We ran DFT (r2SCAN) on BKO6Si2 [P212121, no. 19] and found that its distance to the next valence band is 0.00 eV.

We ran DFT (r2SCAN) on N8Nd5Pm3 [R-3m, no. 166] and found that its distance to the next valence band is 0.00 eV.